Calculated properties

tetragonal Ti2VCN2 in I4/mmm, point defect Vac_C^{0}, supercell of 30 atoms by HSE06 -> density of states within about 0.4 eV of the Fermi level 0.317 states/eV per atom
hexagonal Ca3Bi2Sb in P6_3/mcm by MACE-MPA-0 (machine-learned potential) -> bulk modulus 37 GPa
tetragonal LaYGa2 in P4/mmm, (110) slab, 20.5 Å thick film by r2SCAN -> density of states within about 0.2 eV of the Fermi level 0.522 states/eV per atom
tetragonal Ir4Rh5Ni in P4/mmm, (110) slab, 5.7 Å thick film by r2SCAN -> mean distance to the nearest neighbour 2.598 Å, distance between the film's outermost nuclei 3.704 Å, shortest distance between two atoms 2.469 Å